Compound & Space group & System & Theory & Remark & Result \\
\hline
WC & P-6m2 & free-standing 0.6 nm diameter [2-1-10] nanowire, 8 atoms per repeat, as W4C4, 300 K, current along the wire & r2SCAN & not checked against measurements & ballistic quantum conductance at ΔE$_F$ = -0.2 eV 3.77 G₀; ballistic quantum conductance at ΔE$_F$ = -0.1 eV 4.45 G₀; ballistic quantum conductance at ΔE$_F$ = +0.1 eV 3.60 G₀; ballistic quantum conductance at ΔE$_F$ = +0.2 eV 2.26 G₀ \\
dissociation of adsorbed O$_2$ into 2 adsorbed O atoms on Rh(111) at an EtCp coverage of 1.9 nm⁻² & - & 1.57 nm² cell & harmonic transition-state theory on rev-vdW-DF2 & this method missed its lab check on clean surfaces' barriers & log10 k$_f$(200 °C) in s⁻¹ 12.4; log10 k$_f$(300 °C) in s⁻¹ 12.5; log10 k$_f$(400 °C) in s⁻¹ 12.6; log10 of the reverse rate constant in s⁻¹ at 300 °C, per site at unit coverages -7.7 \\
bare (110) face of molybdenum & - & 1-hexyne adsorbed, 1.12 nm² cell & r²SCAN+rVV10 & - & dipole moment change per cell upon adsorption (positive end outward = positive) 0.47 e Å; Φ(with adsorbate) − Φ(without adsorbate) -0.79 eV; zero-point energy (ZPE) contribution to the adsorption energy -0.02 eV; ΔS$_{ads}$ (harmonic, 250 °C, 1 bar) -211 J/(mol K) \\
InGaZnO$_4$ (amorphous, low density, 4.75 g/cm³) & - & O atom (bonded to 2 In, 1 Ga and 1 Zn; 2.41 Å from the defect) at an O vacancy (charge 0; the missing O was bonded to 2 In, 1 Ga and 1 Zn; nearest metals Ga at 2.0 Å, Zn at 2.5 Å, In at 2.6 Å, In at 2.9 Å and Zn at 3.3 Å) & HSE06 on r²SCAN geometries & such values missed their lab check; a learned potential made the glass & C_Q (e²qQ/h) of ¹⁷O -3.30 MHz \\
the reaction NO* → N* + O* on Ir(211) & - & - & harmonic transition-state theory on RPBE//rev-vdW-DF2 & a much lower path may exist; no saddle was found on the path & log10 k$_f$(200 °C) in s⁻¹ -4.8; log10 k$_f$(300 °C) in s⁻¹ -1.8; log10 k$_f$(400 °C) in s⁻¹ 0.3; log10 of the reverse rate constant in s⁻¹ at 300 °C, per site at unit coverages -10.3 \\
HfCl$_4$ on Si(110) terminated by one H atom per surface Si atom & - & coverage 0.80 per nm², intact & RPBE-D3//r²SCAN+rVV10 & not checked against measurements & adsorption energy E$_{ads}$ (negative = exothermic) -0.39 eV \\
adsorbed ZnCl$_2$ on Ni(111) & - & - & detailed balance with unit sticking on rev-vdW-DF2 & this method missed its lab check on binding energies; some starts fell apart, so it may be short-lived & desorption rate constant at 200 °C, log10(k/s⁻¹) -2.0; desorption rate constant at 300 °C, log10(k/s⁻¹) 1.0; desorption rate constant at 400 °C, log10(k/s⁻¹) 3.1 \\
4H-silicon carbide & - & La incorporated on the Si sublattice (LaSi), 4H polytype, quasi-cubic (k) Si site, charge -1, no free-carrier scattering, 1e20 defects/cm³ & PBEsol (partly with r²SCAN force constants) + T-matrix and Boltzmann transport & the same calculation in r2SCAN missed its lab check on dopants that give free carriers; from a small supercell, whose images affect the defect strongly & mean phonon-defect scattering rate at 2 THz (mass perturbation only) 1.8 ns⁻¹; mean phonon-defect scattering rate at 3 THz (mass perturbation only) 17 ns⁻¹; mean phonon-defect scattering rate at 4 THz (mass perturbation only) 180 ns⁻¹; mean phonon-defect scattering rate at 6 THz (mass perturbation only) 170 ns⁻¹; mean phonon-defect scattering rate at 8 THz (mass perturbation only) 64 ns⁻¹; mean phonon-defect scattering rate at 12 THz (mass perturbation only) 65 ns⁻¹ \\
bare (111)-oriented Cu$_2$O surface & - & ordered monolayer of the phosphonic acid C6H6F9O3P (R-PO(OH)2 → RPO3H* + H*, R = 1H,1H,2H,2H-perfluorohexyl, H* on a surface anion) & BEEF-vdW on rev-vdW-DF2 geometries & not checked against measurements; a non-stoichiometric surface may be more stable; a small difference, which magnifies errors; at one density or more, a proton has passed between the heads, so the equation gives their average form; at one density or more, includes a rearrangement of the surface; at one density or more, protons moved, so the layer isn't quite the equation's product & energy change per molecule added on taking the packing density from 1.61 to 2.15 per nm² (negative if energy is released) -2.4 eV \\
amorphous 2:1:2 indium-gallium-zinc oxide & - & In atom (bonded to 5 O; to 6 O without the defect; 3.13 Å from the defect) at an O vacancy (charge +2; the missing O was bonded to 2 Ga and 1 Zn; nearest metals Zn at 2.1 Å, Ga at 2.3 Å, Ga at 2.8 Å, Zn at 3.1 Å and In at 3.1 Å) & r2SCAN & not checked against measurements; a learned potential made the glass; without the cell's charged background, about 0.2 eV higher per unit of positive charge; with the core hole its sign may differ & In 1s binding energy shift in the initial-state approximation, relative to the In mean in the pristine film 0.08 eV; initial-state contribution to the In 1s binding energy shift, referenced to the same atom with no defect present 0.01 eV \\
h-boron nitride & P6$_3$/mmc, No. 194 & Pd interstitial (Pd$_\text{i}$), with the pure elements as reservoirs & HSE06 & a lower state may be missing; a hybrid suits this metal reservoir poorly; not checked against measurements & formation energy with the Fermi level at midgap 2.90 eV; favoured charge state with the Fermi energy at the middle of the band gap 0.00 e; formation energy at the VBM for charge state +2 1.31 eV; formation energy at the VBM for charge state +1 1.38 eV; formation energy at the VBM for charge state 0 2.90 eV; formation energy at the VBM for charge state -2 13.10 eV \\
zirconium trialuminide & I4/mmm, No. 139 & hop of a host Zr atom into an adjacent Zr vacancy, 4 Å jump with fractional vector 0, -1, 0, D023 structure & PBEsol & not checked against measurements; may depend on the cell's size; the crystal distorts easily, so it may depend on the cell; another atom leaves its site on the way; the jump passes through an intermediate minimum & migration barrier 5.43 eV \\
gas-phase reaction between SiHCl$_3$ and SiCl$_3$ yielding SiHCl$_2$ and SiCl$_4$ by abstraction & - & - & PBE0-D3(BJ)//ωB97X-D3(BJ) & - & molar reaction enthalpy Δ$_r$H at T = 298 K 5.7 kJ mol⁻¹ \\
RuCp2 adsorbed on bare Ta(110) & - & coverage 0.81 per nm², intact & r²SCAN+rVV10 & partly dissociated, with a bond stretched by over 18% & shortest Ru_ads–Ta_surf bond distance 2.70 angstrom; shortest C_ads–Ta_surf bond distance 2.13 angstrom; shortest H_ads–Ta_surf bond distance 2.09 angstrom; largest change in Ru–C bond distance upon adsorption 1.095 angstrom; largest-magnitude change in C-C bond length on adsorption (signed) 0.131 angstrom; largest change in C–H bond distance upon adsorption 0.083 angstrom \\
Ni_Se point defect in suspended monolayer InSe & - & - & HSE06 & - & preferred charge state when the Fermi level lies at the middle of the band gap 0.00 e; upper limit of the stable charge-state range 1 e; most negative thermodynamically stable charge -1 e \\
two-atom system of uncharged Ta and Re in free space & - & lowest electronic state found, spin-unrestricted & scalar-relativistic ωB97M-V & unlike r2SCAN's & N$_α$ − N$_β$ at R = 0.6 Å 0.00; N$_α$ − N$_β$ at R = 0.7 Å 0.00; N$_α$ − N$_β$ at R = 2 Å 2 \\